Computed values

According to PBEsol, a substitutional Pd impurity at the Ru site in L21 NbRu2Al (substituted fraction x = 1/16) has an electronic density of states near the Fermi level (within about 0.4 eV) of 0.302 states/eV per atom.

At the HSE06 level, a substitutional Ge impurity at the Al site (next to 1 Ni and 7 Ru) in Ru6NiAl7 (R-3) (substituted fraction x = 1/14) shows an electronic density of states near the Fermi level (within about 0.4 eV) of 0.323 states/eV per atom.

At the PBEsol level, a neutral Y vacancy (site 1 of 3) in Y5Hf3N8 (R-3m) (32-atom cell) shows an electronic density of states near the Fermi level (within about 0.4 eV) of 0.131 states/eV per atom.

At the LDA level, As substituting for Se (next to 3 Zr) in ZrPtSe2Te2 (P3m1) (1 in 8) shows an electronic density of states near the Fermi level (within about 0.4 eV) of 0.237 states/eV per atom.

At the r²SCAN+D3(BJ) level, ZrTiSe2Te2 (P3m1) shows an electronic density of states near the Fermi level (within about 0.4 eV) of 0.340 states/eV per atom.

According to r²SCAN, a substitutional Pb impurity at the Y site in ordered YAs0.5Sb0.5 (R-3m) (substituted fraction x = 1/14) has an electronic density of states near the Fermi level (within about 0.4 eV) of 0.204 states/eV per atom.

At the GAM level, MgSc2Ni (P4/mmm) shows an electronic density of states near the Fermi level (within about 0.4 eV) of 0.899 states/eV per atom.

At the PBEsol level, Sr2AgSn5 (I4mm) shows an electronic density of states near the Fermi level (within about 0.4 eV) of 0.430 states/eV per atom.

According to PBEsol, BaCaCuO3 (C2/m) has an electronic density of states near the Fermi level (within about 0.4 eV) of 0.126 states/eV per atom, a G_Hill of 51.69 GPa, a Young's modulus (Voigt–Reuss–Hill average) of 133.0 GPa, a VRH Poisson's ratio of 0.287, a vL (polycrystal) of 5.554 km s⁻¹ and a transverse acoustic velocity vT in polycrystalline form of 3.037 km s⁻¹.

According to r²SCAN, Sb substituting for Bi in rhombohedral Bi (R-3m) (1 in 32) (remark: doubtful) has an electronic density of states near the Fermi level (within about 0.4 eV) of 0.135 states/eV per atom.

According to r²SCAN+SOC, a substitutional S impurity at the P site (9-fold site) in Ca2Ni12P7 (P-6) (substituted fraction x = 1/14) (remark: doubtful: the average over energy may be far from the value at the Fermi level itself, and can even change the other way) has an electronic density of states near the Fermi level (within about 0.4 eV) of 0.532 states/eV per atom.

At the SOGGA level, HfAs (R3m) shows an electronic density of states near the Fermi level (within about 0.4 eV) of 0.272 states/eV per atom.

According to r²SCAN+rVV10, D019 MoIr3 has an electronic density of states near the Fermi level (within about 0.4 eV) of 0.586 states/eV per atom.

At the WC level, YPt3P (I4mm) shows an electronic density of states near the Fermi level (within about 0.4 eV) of 0.413 states/eV per atom.

According to PBEsol, a neutral Zr vacancy (site 3 of 3) in Zr3Ta5C8 (Cm) (48-site supercell) has an electronic density of states near the Fermi level (within about 0.4 eV) of 0.287 states/eV per atom.

At the r²SCAN level, a substitutional Hf impurity at the Ir site in IrAl3 (P63/mmc) (x_Hf = 25%) shows an electronic density of states near the Fermi level (within about 0.4 eV) of 0.295 states/eV per atom.

At the r²SCAN level, a neutral Sb-on-As antisite (5-fold site) in La2Ir4SbAs3 (P-4m2) (30-atom cell) shows an electronic density of states near the Fermi level (within about 0.4 eV) of 0.487 states/eV per atom.

According to HSE06, a substitutional Au impurity at the Pt site in PtCoO2 delafossite (substituted fraction x = 1/7) (remark: doubtful: the average over energy may be far from the value at the Fermi level itself, and can even change the other way) has an electronic density of states near the Fermi level (within about 0.4 eV) of 0.077 states/eV per atom.

According to PBEsol, a substitutional Si impurity at the As site (site 1 of 3) in CaPtAs (I41md) (x_Si = 8.33%) has an electronic density of states near the Fermi level (within about 0.4 eV) of 0.406 states/eV per atom.

At the r²SCAN level, Ni substituting for Ta in Ta3Sn (Pm-3n) (1 in 24) shows an electronic density of states near the Fermi level (within about 0.4 eV) of 0.781 states/eV per atom.

At the HSE06 level, a neutral Ag-on-Co antisite in Mo6CoAg (Pm-3) (32-atom cell) shows an electronic density of states near the Fermi level (within about 0.4 eV) of 0.571 states/eV per atom and a DOS spin polarization near EF of -0.96 %.

At the optB88-vdW level, a substitutional Bi impurity at the Cu site in rhombohedral LaCuO3 (substituted fraction x = 1/8) shows an electronic density of states near the Fermi level (within about 0.4 eV) of 0.257 states/eV per atom.

At the r²SCAN level, Sc3Zr5N8 (R-3m) shows an electronic density of states near the Fermi level (within about 0.4 eV) of 0.266 states/eV per atom.

At the GAM level, a substitutional Zn impurity at the Mg site (14-fold site) in Ca2Mg3Y (P4/mmm) (substituted fraction x = 1/12) shows an electronic density of states near the Fermi level (within about 0.4 eV) of 0.894 states/eV per atom.

At the r²SCAN level, La2ScPt4Al3 (C222) shows an electronic density of states near the Fermi level (within about 0.4 eV) of 0.697 states/eV per atom.

According to BEEF-vdW, a substitutional Pb impurity at the Si site (next to 4 C) in Sn2Si3C2Ge3 (I-4m2) (substituted fraction x = 1/15) has an electronic density of states near the Fermi level (within about 0.4 eV) of 0.152 states/eV per atom.

At the r²SCAN level, a neutral interstitial He atom in Y4Zn3In (R-3m) (32-site supercell) shows an electronic density of states near the Fermi level (within about 0.4 eV) of 0.643 states/eV per atom.

At the PBEsol level, delta-AuSn shows an electronic density of states near the Fermi level (within about 0.4 eV) of 0.319 states/eV per atom.

According to r²SCAN, a neutral C-on-N antisite defect in Ta2CN (Cmc21) (32-site supercell) has an electronic density of states near the Fermi level (within about 0.4 eV) of 0.530 states/eV per atom.

According to r²SCAN, a neutral Se vacancy in Ni3InSnSe2 (R-3m) (28-site supercell) has an electronic density of states near the Fermi level (within about 0.4 eV) of 0.555 states/eV per atom.

At the PBEsol level, a neutral Al vacancy in V3Mn2Al2 (R-3m) (28-atom cell) shows an electronic density of states near the Fermi level (within about 0.4 eV) of 0.892 states/eV per atom, a DOS spin polarization near EF of -12.38 %, a total spin magnetic moment of the cell of 5.088 μ_B and a largest on-site spin moment of 1.936 μ_B.

According to HSE06, Sb substituting for Ta in LaTa4O12 (Im-3m) (1 in 8) has an electronic density of states near the Fermi level (within about 0.4 eV) of 0.264 states/eV per atom.